Task: estimate the SevenNet-l3i5 (machine-learned potential) result for In3Al2As4Sb in R3m.
Answer: elastic stiffness coefficient c44 18.99 GPa, Poisson's ratio from the Hill-averaged bulk and shear moduli 0.317, theoretical Vickers hardness (H_v, empirical model) 3.235 GPa, polycrystalline P-wave velocity 4.106 km s⁻¹, v_t (polycrystal) 2.123 km s⁻¹ and θ_D from elastic constants 231.3 K

Task: estimate the MACE-MPA-0 (machine-learned potential) result for Re3ZrS4Te4 in R3m, no. 160.
Answer: elastic stiffness coefficient c44 13.49 GPa, Poisson's ratio from the Hill-averaged bulk and shear moduli 0.328, polycrystalline P-wave velocity 3.314 km s⁻¹, v_t (polycrystal) 1.675 km s⁻¹ and θ_D from elastic constants 196.0 K